{"formula": "LiCrSe2", "sg": "#164", "xc": "DFT (PBE)", "mass per unit volume [g/cm³]": 4.86, "decomposition energy ΔE_d (compound minus competing phases) [meV/atom]": -43, "cohesive energy [eV per atom]": 3.59}
{"formula": "Pb2Ti4O9F2", "sg": "#12", "xc": "r2SCAN meta-GGA", "mass per unit volume [g/cm³]": 6.18, "decomposition energy ΔE_d (compound minus competing phases) [meV/atom]": -4, "cohesive energy [eV per atom]": 6.01}
{"formula": "Na2Mn(SO4)F2", "sg": "#2", "xc": "r2SCAN meta-GGA", "formation energy from the elements [eV per atom]": -2.2}
{"formula": "tetragonal BiOCl", "sg": "P4/nmm", "xc": "optB86b-vdW", "net magnetic moment μ [μB/atom]": 0.0}
{"formula": "γ-germanium(IV) nitride", "sg": "#227", "xc": "DD-r²SCANH with spin-orbit coupling", "difference between the lowest direct and fundamental band gaps (E_dir − E_g) in DD-r2SCANH [eV]": 0.05}
{"formula": "Ti3SnB4", "sg": "#166", "xc": "r2SCAN meta-GGA", "K_0 [GPa]": 187}
{"formula": "Hf3Cu2AuIn3", "sg": "I-4m2", "xc": "r2SCAN meta-GGA", "volume [A^3/atom]": 20}
{"formula": "YNiC", "sg": "#131", "xc": "r2SCAN meta-GGA", "mass per unit volume [g/cm³]": 5.85, "decomposition energy ΔE_d (compound minus competing phases) [meV/atom]": -37, "cohesive energy [eV per atom]": 5.94, "N(E_F) [per eV per atom]": 0.36}
{"formula": "CaCrF4", "sg": "#124", "xc": "r2SCAN meta-GGA", "calculated direct band gap [eV]": 2.56}
{"formula": "CaNi5", "sg": "P6/mmm", "xc": "r2SCAN meta-GGA", "volume [A^3/atom]": 13}
{"formula": "Sc2WOs3", "sg": "#194", "xc": "r2SCAN meta-GGA", "volume [A^3/atom]": 17}
{"formula": "Fe2HfBr10", "sg": "C2/m", "xc": "r²SCAN+rVV10", "maximum atomic magnetic moment μ_max [Bohr magnetons]": 3.91, "μ_0M [T]": 0.00, "ferromagnetic stabilization energy relative to the lowest competing magnetic order [meV per magnetic atom]": -9}
{"formula": "MgPt(CN)2", "sg": "#166", "xc": "r2SCAN meta-GGA", "formation energy from the elements [eV per atom]": -0.3}
{"formula": "RbK3ZnO3", "sg": "#1", "xc": "DFT (PBEsol)", "calculated direct band gap [eV]": 1.79}
{"formula": "LiPdF4", "sg": "#109", "xc": "r2SCAN meta-GGA", "net magnetic moment μ [μB/atom]": 0.0}
{"formula": "MgPd2Al2", "sg": "#164", "xc": "r2SCAN meta-GGA", "formation energy from the elements [eV per atom]": -0.7}